r2SCAN run on CuPd3Ca2 in No. 166, (0001) face finished: work function φ = 2.81 eV
r2SCAN run on monoclinic Cu2SiS3, (13-3) face (remark: may be polar) finished: γ_surf = 0.50 J/m^2
HSE06 run on double perovskite RuGdSr2O6 finished: calculated smallest direct gap = 2.36 eV
r2SCAN run on Ni2BaP2 in No. 139 finished: magnetic moment = 0.00 μ_B/atom
r2SCAN run on Zr9S2 in No. 141 finished: magnetic moment = 0.00 μ_B/atom
r2SCAN run on Zr5Te4 in No. 87 finished: formation energy per atom = -0.96 eV/atom
r2SCAN run on NaCl-type MgSe finished: crystal density = 4.18 g/cm³, decomposition energy ΔEd (compound minus competing phases) = 11 meV/atom, E_coh = 3.58 eV/atom [experimental value: density 4.21 g/cm³ (rock salt); MgSe (phase not stated): cohesive energy 662 kJ/mol (heats of formation)]
r2SCAN run on Al3FeMn2 in No. 123 finished: crystal density = 5.15 g/cm³, decomposition energy ΔEd (compound minus competing phases) = 17 meV/atom, E_coh = 3.94 eV/atom, total DOS at the Fermi energy = 0.48 per eV per atom
r2SCAN run on Ga8Cu3Mg3 in No. 71 finished: crystal density = 5.98 g/cm³, decomposition energy ΔEd (compound minus competing phases) = 31 meV/atom, E_coh = 2.95 eV/atom, total DOS at the Fermi energy = 0.20 per eV per atom
r2SCAN run on ZrMgN2 in No. 141 finished: negative of the reaction energy for O2 uptake = 7.45 eV per molecule, O2 uptake by weight in the first reaction step = 11.1 %
r2SCAN run on CrZrN2 in Pnma finished: compression modulus = 246 GPa
HSE06 run on CdI2-type SiS2 in No. 164 finished: calculated smallest direct gap = 2.85 eV
r2SCAN run on InAu2Ag2 in No. 15, (11-3) face finished: γ_surf = 0.87 J/m^2
r2SCAN run on BaSe3 in No. 113 finished: formation energy per atom = -1.24 eV/atom
r²SCAN+rVV10 run on La3SbN2 in P21/m finished: formation energy per atom = -1.40 eV/atom
HSE06 run on In2FeLi3O6 in No. 12 finished: average volume per atom = 10.3 Å³/atom